formula & space group & system & theory & remark & surface energy [J/m2] \\
\hline
(110) TiCu surface & P4/mmm & 7.4 Å slab & DFT (PBEsol) & doubtful: it includes the strain energy of another functional's geometry & 1.95 \\
Na2LiCo3O6 & C2/m & (100) surface, 6.3 Å film & DFT (PBE) & - & 0.70 \\
(10-10) wurtzite CdTe surface & P6$_3$mc & 3.9 Å slab & PET-OMat-S (machine-learned potential) & - & 0.16 \\
MoWSi4 & Cmmm & (100) surface, 9.0 Å film & r2SCAN meta-GGA & doubtful: it includes the strain energy of another functional's geometry & 2.33 \\